When a (1 0 0) slab of α-lanthanum sulfide (S-terminated, with S and LaS beneath, from the bulk band edges) is calculated with r²SCAN+rVV10, the ionization energy is 6.08 eV.
We ran r²SCAN+rVV10 on a (0 0 1) slab of MgAu2F8 (#12) (AuF4-terminated, with Mg beneath, from the bulk band edges) and found that its ionization energy is 8.27 eV.